| Compound | System | Method | Wiberg bond index of the Ge–H bond to the leaving group | q_IAO(central Ge) [e] | IAO atomic charge on the departing H atom [e] | WBI(Ge–O, forming) |
|---|---|---|---|---|---|---|
| first transition state in the aqueous cleavage of the Ge-H bond of GeH2(GeH3)-H (a cluster model of germanium) by NH2O⁻ | 3 further explicit waters, etchant at 1 mol/L, associative path; at this point: Ge-O forms and H transfer | ωB97M-V/SMD//B3LYP-D4 | 0.89 | 0.48 | -0.14 | 0.35 |
| transition state in the aqueous cleavage of the Ge-H bond of GeH3-H by water (helped by NH3) | 3 further explicit waters, etchant at 1 mol/L, direct path with no adduct; at this point: Ge-O forms, Ge-H breaks and H transfer | ωB97M-V/SMD//B3LYP-D4 | 0.34 | 0.66 | -0.28 | 0.48 |